Simulation summary

[r2SCAN on r2SCAN+rVV10 geometries] p(2×2) asymmetric-dimer phase of clean Si0.5Ge0.5(100), Cl atom (bonded to Si of the surface) of reacted SiHCl3 (split into Cl2HSi (on Ge) and Cl (on Si)), coverage 0.82 × 10¹⁴ cm⁻² (remark: one random arrangement of the alloy; other products may be lower): Bader charge of Cl (ground state) = -0.76 e, Bader charge of Cl (with the core hole, counting its charge) = -0.03 e, adsorbate's gain of Bader electrons with the core hole (which overstates the charge transfer) = 0.19
[r2SCAN on r2SCAN+rVV10 geometries] bare RuAl(110), Cl atom (bonded to Al and 2 Ru of the surface; one of 2 alike) of reacted SOCl2 (split into OS (on Al and Ru) and 2 × Cl (on Al and Ru)), coverage 1.00 per nm² (remark: other products may be lower): Bader charge of Cl (ground state) = -0.62 e, Bader charge of Cl (with the core hole, counting its charge) = -0.10 e, adsorbate's gain of Bader electrons with the core hole (which overstates the charge transfer) = 0.56
[r2SCAN on r2SCAN+rVV10 geometries] bare α-Al2O3 (0001) substrate, Cl atom (bonded to Mo; one of 2 alike) of intact adsorbed MoOCl4, coverage 0.73 × 10¹⁴ cm⁻² (remark: partly dissociated, with a bond stretched by over 18%; a bond of the surface opens): Bader charge of Cl (ground state) = -0.42 e, range of the initial-state Cl 2p3/2 shifts over the like atoms (highest less lowest) = 0.32 eV
[r2SCAN on r2SCAN+rVV10 geometries] bare Ru(0001), Cl atom (in Cl2Si; bonded to Si, and to Ru of the surface) of reacted SiHCl3 (split into Cl2Si (on Ru), H (on Ru) and Cl (on Ru)), coverage 0.99 per nm² (remark: other products may be lower): Bader charge of Cl (ground state) = -0.66 e, Bader charge of Cl (with the core hole, counting its charge) = -0.08 e, adsorbate's gain of Bader electrons with the core hole (which overstates the charge transfer) = 0.74
[r2SCAN on r2SCAN+rVV10 geometries] bare Si(100), with buckled dimers (p(2×2)), Cl atom (in Cl2Ge; bonded to Ge, and to Si of the surface; one of 2 alike) of reacted GeCl4 (split into Cl2Ge (on Si) and 2 × Cl (on Si)), coverage 0.85 per nm² (remark: other products may be lower): Bader charge of Cl (ground state) = -0.65 e, Bader charge of Cl (with the core hole, counting its charge) = -0.03 e, adsorbate's gain of Bader electrons with the core hole (which overstates the charge transfer) = 0.31, range of the initial-state Cl 2p3/2 shifts over the like atoms (highest less lowest) = 0.12 eV
[r2SCAN on r2SCAN+rVV10 geometries] β-Si3N4 (0001) facet functionalized with OH at 6.0/nm² and NH at 6.0/nm², Cl atom (in Cl3Hf; bonded to Hf; one of 3 alike) of the adsorbed product of the step O-H* + HfCl4 → O-HfCl3* + HCl, coverage 0.67 × 10¹⁴ cm⁻² (remark: the surface is metastable, as it has a lower form; the product may have lower forms): Bader charge of Cl (ground state) = -0.60 e, Bader charge of Cl (with the core hole, counting its charge) = 0.12 e, adsorbate's gain of Bader electrons with the core hole (which overstates the charge transfer) = 0.13, range of the initial-state Cl 2p3/2 shifts over the like atoms (highest less lowest) = 0.17 eV
[r2SCAN on r2SCAN+rVV10 geometries] pristine rhodium (111) substrate, Cl atom (bonded to Al, and to Rh of the surface; one of 2 alike) of intact adsorbed AlCl3, coverage 1.01 × 10¹⁴ cm⁻² (remark: at best metastable, as a reacted form is lower): Bader charge of Cl (ground state) = -0.66 e, Bader charge of Cl (with the core hole, counting its charge) = -0.07 e, adsorbate's gain of Bader electrons with the core hole (which overstates the charge transfer) = 0.53
[r2SCAN on r2SCAN+rVV10 geometries] α-cristobalite SiO2(101) surface with 4.9 single silanol groups per nm², Cl atom (in ClH2Si; bonded to Si; accepting an H bond from O) of the adsorbed product of the step O-SiMe3* + SiH2Cl2 → O-SiH2Cl* + SiMe3Cl (earlier: SiMe3(NMe2) binds at O-H and loses NMe2 as HNMe2), coverage 0.61 × 10¹⁴ cm⁻² (remark: the product may have lower forms): Bader charge of Cl (ground state) = -0.76 e, Bader charge of Cl (with the core hole, counting its charge) = 0.03 e, adsorbate's gain of Bader electrons with the core hole (which overstates the charge transfer) = 0.11